Simulation summary

Rb2MnI6 (Fm-3m); PET-OMat-S (machine-learned potential); formation energy -0.97 eV per atom
V5Mn6Ge (Cmmm); BEEF-vdW (remark: doubtful: it includes the strain energy of another functional's geometry); formation energy -0.18 eV per atom
MgAgO2 (Cmmm); MS0; formation energy -1.50 eV per atom
ordered VSe0.25S1.75 (P3m1); MACE-MPA-0 (machine-learned potential) (remark: doubtful: it includes the strain energy of another functional's geometry); formation energy -0.82 eV per atom
ordered Sn0.5Si2.5C (P-42m); PET-OMAD-S (machine-learned potential) (remark: doubtful: it relaxed to a cell whose proportions differ from the given one's by over 8%); formation energy 0.33 eV per atom
Y2Ni3Cu (P63/mmc); DFT-r2SCAN; formation energy -0.33 eV per atom
Ba2ZnSi2O7 (C2/c); AM05 (remark: doubtful: it includes the strain energy of another functional's geometry); formation energy -2.75 eV per atom
CuGeAsS (R3m); DFT-PBEsol; formation energy -0.22 eV per atom
USbTe (P4/nmm); DFT (LDA) (remark: doubtful: it includes the strain energy of another functional's geometry); formation energy -0.41 eV per atom
YSc5Rh3Pd3 (Imm2); DFT-r2SCAN; formation energy -0.96 eV per atom
Ta3VPt12 (Fmm2); DFT-PBEsol; formation energy -0.66 eV per atom
LaY2Ni4Zn2 (C2/m); DFT-r2SCAN; formation energy -0.41 eV per atom
TeSe3O8 (C2); DFT-PBEsol; formation energy -0.82 eV per atom
Zr2Ti4NbN7 (Immm); SevenNet-l3i5 (machine-learned potential); formation energy -1.59 eV per atom
Al3In3Ga2P2As6 (Cm); PET-MAD-S 1.6+D3(BJ) (machine-learned potential); formation energy -0.46 eV per atom
Ca3Zn2As4 (C2/m); DFT-r2SCAN; formation energy -1.00 eV per atom
LaScAs2Te2 (Pmn21); DFT-r2SCAN; formation energy -1.30 eV per atom
ZrAg4 (Immm); DFT-PBEsol; formation energy -0.06 eV per atom
Au3InSbBi (P21/m); rev-vdW-DF2 (remark: doubtful: it includes the strain energy of another functional's geometry); formation energy -0.01 eV per atom
MoReS4 (Pc); DFT-r2SCAN (remark: doubtful: it includes the strain energy of another functional's geometry); formation energy -0.66 eV per atom
CoGa2Al6 (Immm); r2SCAN+rVV10; formation energy -0.15 eV per atom
ordered MgTe0.75S0.25 (Cm); DFT-r2SCAN; formation energy -1.17 eV per atom
RbKZrCl6 (I-4); DFT-HSE06; formation energy -2.12 eV per atom
Ag3PSe4 (Pmn21); DFT-r2SCAN; formation energy -0.16 eV per atom
Sr3PbTe4 (P4/mmm); vdW-DF2 (remark: doubtful: it includes the strain energy of another functional's geometry); formation energy -1.48 eV per atom
NbSnS2Se2 (C2/m); DFT (LDA) (remark: doubtful: it includes the strain energy of another functional's geometry); formation energy -0.66 eV per atom
KRbSn2SO2 (C2/m); DFT (LDA) (remark: doubtful: it includes the strain energy of another functional's geometry); formation energy -1.34 eV per atom
Ti2TeSe6 (C2/m); r2SCAN+D3(BJ)+SOC (remark: doubtful: it includes the strain energy of another functional's geometry); formation energy -0.83 eV per atom
Fe3Co2Ga (C2/m); DFT-HSE06; formation energy -0.24 eV per atom
Ba5Zn3Cd3 (P-6m2); optB86b-vdW (remark: doubtful: it includes the strain energy of another functional's geometry); formation energy -0.25 eV per atom
BaCaMg2P2H2 (Imma); AM05 (remark: doubtful: it includes the strain energy of another functional's geometry); formation energy -0.79 eV per atom
Tl2HgBr4 (C2/m); DFT-r2SCAN; formation energy -0.90 eV per atom